First-principles data

We ran DFT-r2SCAN on intermetallic ScHfZnCd (P4mm) and found that its ab-plane electron-phonon resistivity at 300 K is 44.85 uOhm cm, its e-ph resistivity at 300 K (I ∥ c) is 50.30 uOhm cm, its electron-phonon interaction constant lambda is 0.372 and its conduction-electron mean free path at 300 K is 4.270 nm.
When Hf3V3C2N4 (P3m1) is calculated with DFT-r2SCAN, the density of states within about 0.4 eV of the Fermi energy is 0.537 states/eV per atom.